DFT-r2SCAN gives an additional molybdenum atom in an amorphous SiBCN matrix containing 8% hydrogen (charge state 0, averaged over cells) (remark: not checked against measurements; the glass is a bond-switching model; the guest binds to a flaw of the glass in some cells; a lower path may be missing; an electronic state is unsure) a barrier to diffuse 10 Å from its lowest-energy site of 4.72 eV.